{"compound": "hexagonal gallium nitride", "system": "Mn_Ga-As_N complex, charge 0, spin 2, about C3v symmetry, nucleus: Mn with 3 N at 1.99 to 2.00 Å and 1 As at 2.31 Å, part of the defect and with the most spin", "method": "DD-PBE0 on HSE06 geometries", "remark": "transition-metal guests' couplings missed their lab check; the orbital term is left out, and may be large", "isotropic hyperfine constant a of ⁵⁵Mn [MHz]": -85.6, "axial hyperfine constant b(⁵⁵Mn) (A∥ = A_iso + 2b) [MHz]": -25.6}